DFT results

Within RPBE//rev-vdW-DF2, the reaction Ru(Me-amd)* + O* → Ru(CH3NC(CH3)NCH2)* + OH* on Ru(10-11) (Me-amd: N,N'-dimethylacetamidinate) is found to have an activation energy relative to the separately adsorbed reactants of 1.50 eV.
the reaction CH3NCH* + O* → CH3NC* + OH* on Mo(321) was studied in optB88-vdW//rev-vdW-DF2 (remark: the same calculation in rev-vdW-DF2 missed its lab check), where its activation energy relative to the separately adsorbed reactants equals 1.38 eV.
the reaction cyclo[C(CH2CH3)(O)CHCCHCH]* + O* → cyclo[C(CH2CH3)(O)CCCHCH]* + OH* on Rh(211) was studied in optB88-vdW//rev-vdW-DF2 (remark: the same calculation in rev-vdW-DF2 missed its lab check), where its activation energy relative to the separately adsorbed reactants equals 1.01 eV.